First-principles data

With DFT (r2SCAN), we obtain for Hf6MnP2 (P-62m) a magnitude of the spin contribution to the manganese magnetic moment in the presence of SOC of 2.34 Bohr magnetons.
With r²SCAN+rVV10, we obtain for PbGa2HfCl8 (P2/m) an average Bader charge of Pb of 1.36 e, an average Bader charge of Ga of 0.77 e, an average Bader charge of Hf of 2.48 e and an average Bader charge of Cl of -0.67 e.
Calculations on chromium(III) metaphosphate (CrP3O9) (P21/c) with r²SCAN+U yield a hole eff. mass (a direction) of 4.3 m₀.
Calculations on C2H6AlCl3Se (Pbcm) with r²SCAN+rVV10 yield a Cl 3p orbital occupancy per atom of 5.5 and an occupied Cl 3p band centre relative to the VBM of -1.64 eV.